Calculated properties

compound & case & theory & remark & result \\
\hline
low-density amorphous InGaZnO$_4$ (5.53 g/cm³) & O atom (neighbours Ga at 1.90 Å (which has 4 O), Zn at 1.95 Å (5 O), In at 2.07 Å (4 O); 2.65 Å from the defect) at an O vacancy holding one H (charge +1; as H on metal; the missing O was bonded to 4 In; nearest metals In at 2.2 Å, In at 2.3 Å, In at 2.5 Å, In at 2.5 Å and Ga at 3.5 Å) & LAK on r2SCAN geometries & such values missed their lab check; a learned potential made the glass & ¹⁷O quadrupolar coupling constant C_Q 4.05 MHz; electric-field-gradient (EFG) asymmetry η 0.44 \\
O interstitial in 3:1:2 (In:Ga:Zn) amorphous In-Ga-Zn oxide & at a site where it rests at charge 0 as a peroxide ion, with O bonded to Ga at 1.89 Å, In at 2.25 Å, and O bonded to In at 2.29 Å, In at 2.31 Å & r²SCAN & a learned potential made the glass; not checked against measurements, and a related check on crystals missed; the RPA puts such levels lower in energy; one site in one model & (0/2−) defect level below the bottom of the conduction band 0.58 eV \\
aqueous Si(SiH$_3$)$_3$–Br + H2O reaction (Si–Br cleavage, cluster model of Si following a halogen etch) & 3 further explicit waters, in pure water, associative path & ωB97M-V/SMD//B3LYP-D4 & this method missed its lab check; the change with temperature is unreliable; rough, as its top isn't a saddle & Gibbs energy of activation at 80 °C taken as the largest increase from the reactants or any preceding minimum 29.1 kJ mol⁻¹; log10 of the reaction rate per bond in 1/s from the Eyring equation for pure water at 80 °C 8.6; Gibbs energy of activation at 160 °C taken as the largest increase from the reactants or any preceding minimum 39.4 kJ mol⁻¹; log10 of the reaction rate per bond in 1/s from the Eyring equation for pure water at 160 °C 8.2 \\
m-HfO$_2$ & tin-for-hafnium substitution, charge +1, spin 1/2, about C1 symmetry, nucleus: Hf with 7 O at 2.04 to 2.24 Å, 2.24 Å from the atom with the most spin & DD-PBE0 on HSE06 geometries & - & local spin population from Voronoi analysis -0.012 electrons \\
thermal ALD of Al3Ta on Al-terminated Al3Ta(110) from Ta(N(CH3)2)5, then AlH3(N(CH3)3) & doses: 10 Pa for 2 s then 100 Pa for 10 s, with 5 s purges & a mean-field microkinetic model on RPBE//rev-vdW-DF2 (worse than guessing on published processes) & this model missed its lab check; the model has no sink for the precursor's carbon, so any that stays limits growth; saturation is unsure, as dense layers rebuild the surface; no growth of Al3Ta; that may be false, as this functional puts deposition too far uphill; the co-reactant alone keeps depositing its own metal; not yet steady & net growth per cycle of aluminum at a deposition temperature of 100 °C 0.50 atoms/nm²; net growth per cycle of tantalum at a deposition temperature of 100 °C 0.00 atoms/nm² \\
zinc blende Al0.75Sc0.25N with Be on 18.8% of the cation sites and compensating vacancies on 6.25% of the N sites & stress-free, one quasi-random Al27Sc12Be9N45 cell & r2SCAN+rVV10 & the same calculation in HSE06 missed its lab check & calculated energy gap (counting any defect levels) 1.76 eV \\
Ge-I & lattice vacancy paired with a lattice vacancy, at the measured lattice, charge -2, spin 1, about C2h symmetry, nucleus: Ge with 4 Ge at 2.45 to 2.46 Å, 6.71 Å from the atom with the most spin, mean of 2 alike & DD-PBE0 on HSE06 geometries & the ground state is unsure; probably depends on the cell's size & local spin population from Voronoi analysis 0.012 electrons \\
clean Mo(110) & surface Mo atom (bonded to 10 Mo, and to I of the adsorbate; level with the adsorbate-free surface's top heavy atom; one of 6 alike) beside reacted SiH2I2 (split into Si (on Mo), 2 × H (on Mo) and 2 × I (on Mo)), coverage 0.89 per nm² & RPBE ΔSCF on r2SCAN+rVV10 geometries & its lab check passed, but had no case like this; other products may be lower & Mo 3d5/2 binding energy (referenced to the Fermi level, calibrated to one measured line) 227.63 eV; Mo 3d5/2 binding energy shift relative to the substrate peak -0.26 eV \\